Q: What does DFT-r2SCAN give for TbFeGe₂ [P2₁/m, monoclinic]?
A: The C44 is 45.1 GPa, the C55 is 46.0 GPa, the C66 is 35.0 GPa, the C15 is -11.1 GPa, the C25 is 7.9 GPa and the C35 is -18.7 GPa.

Task: estimate the r2SCAN+U+rVV10 result for Mn₃In₂I₈ [C2/m, monoclinic].
Answer: computed Eg 1.87 eV

Q: What does DFT-r2SCAN give for orthorhombic perovskite PrRhO₃?
A: The G is 67.8 GPa, the Young's modulus is 183 GPa, the Poisson's ratio is 0.35, the volumetric mass density is 7.83 g/cc, the B is 197 GPa and the elastic anisotropy (universal index) is 1.2.

Task: estimate the DFT-r2SCAN result for Y₃Ga₅TiO₁₄ [P321, trigonal].
Answer: hole effective mass in the ab plane 23 mₑ and effective hole mass along the crystallographic c axis 1.1 mₑ